With SevenNet-0 (machine-learned potential), we obtain for HfNbO4 (space group Pc) a lowest Γ-point phonon frequency excluding acoustic modes (imaginary reported as negative) of 74.22 cm⁻¹.
With GFN1-xTB (tight binding), we obtain for NbWS3Se (space group P3m1) (remark: doubtful: it relaxed to a cell whose proportions differ from the given one's by over 8%) a lowest Γ-point phonon frequency excluding acoustic modes (imaginary reported as negative) of -27.93 cm⁻¹.
Calculations on Nb2RuCu3 (space group P63/mmc) with PET-OMat-S (machine-learned potential) yield a lowest Γ-point phonon frequency excluding acoustic modes (imaginary reported as negative) of 72.59 cm⁻¹.
With MACE-MPA-0 (machine-learned potential), we obtain for AlBPSb (space group Pm) a lowest Γ-point phonon frequency excluding acoustic modes (imaginary reported as negative) of 77.86 cm⁻¹.
With PET-OMAD-S (machine-learned potential), we obtain for BaLi2HfSe4 (space group I-42m) a lowest Γ-point phonon frequency excluding acoustic modes (imaginary reported as negative) of 58.49 cm⁻¹.
With SevenNet-0 (machine-learned potential), we obtain for Ni9ZnAs2 (space group P4/mmm) a lowest Γ-point phonon frequency excluding acoustic modes (imaginary reported as negative) of 52.34 cm⁻¹.
With GFN1-xTB (tight binding), we obtain for Zr3NbSe8 (space group P-6m2) (remark: doubtful: it relaxed to a cell whose proportions differ from the given one's by over 8%) a lowest Γ-point phonon frequency excluding acoustic modes (imaginary reported as negative) of -35.41 cm⁻¹.
Calculations on Ga4AlAsP4 (space group Imm2) with PET-OMat-S (machine-learned potential) yield a lowest Γ-point phonon frequency excluding acoustic modes (imaginary reported as negative) of 67.67 cm⁻¹.
Calculations on BaZnPb6 (space group P4/mmm) with PET-MAD-S 1.6 (machine-learned potential) yield a lowest Γ-point phonon frequency excluding acoustic modes (imaginary reported as negative) of 16.83 cm⁻¹.
With rVV10, we obtain for CO2 (space group Pnma) (remark: doubtful: two programs disagree under rVV10) a lowest Γ-point phonon frequency excluding acoustic modes (imaginary reported as negative) of 46.46 cm⁻¹.
Calculations on Ca2ScAg4Ge3 (space group P-4m2) with MACE-MPA-0 (machine-learned potential) yield a lowest Γ-point phonon frequency excluding acoustic modes (imaginary reported as negative) of 45.47 cm⁻¹.
With PET-OMat-S (machine-learned potential), we obtain for Cr3Al2C2 (space group Cmmm) (remark: not the ground state) a lowest Γ-point phonon frequency excluding acoustic modes (imaginary reported as negative) of -230.5 cm⁻¹.
With DFT-r2SCAN, we obtain for Fe2Co2Sn (space group R-3m) a lowest Γ-point phonon frequency excluding acoustic modes (imaginary reported as negative) of 172.3 cm⁻¹.
Calculations on Zn3V2O8 (space group C2/m) with DFT-PBEsol yield a lowest Γ-point phonon frequency excluding acoustic modes (imaginary reported as negative) of 81.59 cm⁻¹, an average electronic part of the relative permittivity of 4.436 and a direction-averaged n(0) of 2.106.
With SevenNet-l3i5 (machine-learned potential), we obtain for Sc2NiAlO6 (space group R3) a lowest Γ-point phonon frequency excluding acoustic modes (imaginary reported as negative) of 189.4 cm⁻¹.
Calculations on Cs2AgAuTe2 (space group P-6m2) with DFT-PBEsol yield a lowest Γ-point phonon frequency excluding acoustic modes (imaginary reported as negative) of 31.05 cm⁻¹.
With DFT-PBEsol, we obtain for Cs2UO4 (space group I4/mmm) (ε_biax = +0.75% in the (001) plane) a lowest Γ-point phonon frequency excluding acoustic modes (imaginary reported as negative) of 63.88 cm⁻¹, an average electronic part of the relative permittivity of 4.127, a direction-averaged n(0) of 2.031 and a birefringence (n_e − n_o) of -0.234.
Calculations on InAuSb (space group F-43m) with SevenNet-0 (machine-learned potential) yield a lowest Γ-point phonon frequency excluding acoustic modes (imaginary reported as negative) of 68.41 cm⁻¹.
With DFT-PBEsol, we obtain for Na2ZrF6 (space group P-31m) a lowest Γ-point phonon frequency excluding acoustic modes (imaginary reported as negative) of 75.99 cm⁻¹, an average electronic part of the relative permittivity of 2.101, a direction-averaged n(0) of 1.450 and a birefringence (n_e − n_o) of 0.006.
Calculations on PdInSb4 (space group P4/mmm) with SevenNet-l3i5 (machine-learned potential) (remark: doubtful: it relaxed to a cell whose proportions differ from the given one's by over 8%) yield a lowest Γ-point phonon frequency excluding acoustic modes (imaginary reported as negative) of -62.16 cm⁻¹.
Calculations on AlSnO3 (space group P-31m) with SevenNet-0 (machine-learned potential) yield a lowest Γ-point phonon frequency excluding acoustic modes (imaginary reported as negative) of 124.7 cm⁻¹.
With MACE-MPA-0 (machine-learned potential), we obtain for NaCu2VTe4 (space group P-42m) a lowest Γ-point phonon frequency excluding acoustic modes (imaginary reported as negative) of 47.02 cm⁻¹.
Calculations on CuRhAl12 (space group R-3) with MACE-MPA-0 (machine-learned potential) yield a lowest Γ-point phonon frequency excluding acoustic modes (imaginary reported as negative) of 52.15 cm⁻¹.
Calculations on CsKNa2Zn4P4 (space group I4mm) with PET-OMAD-S (machine-learned potential) yield a lowest Γ-point phonon frequency excluding acoustic modes (imaginary reported as negative) of 66.47 cm⁻¹.